According to AM05, ScCu2GaO4 (space group P-3m1) has a mean electron effective mass of 0.46 electron masses.
At the SCAN+rVV10 level, YHBrI (space group P63mc) shows a mean electron effective mass of 0.88 electron masses.
At the HISS level, Al2In3P2As3 (space group R3m) shows a mean electron effective mass of 0.11 electron masses.
At the rVV10 level, Fr2LuAgBr6 (space group Fm-3m) shows a mean electron effective mass of 0.25 electron masses.
According to DFT-LDA, Tl2Rb3KI6 (space group C2) (remark: doubtful) has a mean electron effective mass of 0.37 electron masses.
At the r2SCAN meta-GGA level, Ga2Al2P2AsSb (space group Pmm2) shows a mean electron effective mass of 0.18 electron masses.
According to TASK, Pb2Sn2SSe3 (space group R3m) has a mean electron effective mass of 0.19 electron masses.
According to OFR2, TiLiNO (space group Pmmn) (remark: doubtful) has a mean electron effective mass of 0.86 electron masses.
According to TASK, PdNaRbC2 (space group P3m1) has a mean electron effective mass of 0.39 electron masses.
At the r2SCAN meta-GGA level, SnHf2GeO8 (space group Cmmm) shows a mean electron effective mass of 0.37 electron masses.
According to TASK, SnSi5C6 (space group Pmm2) has a mean electron effective mass of 0.27 electron masses.
At the MS-PBEl level, Sn2ZrSSe5 (space group P3m1) shows a mean electron effective mass of 0.46 electron masses.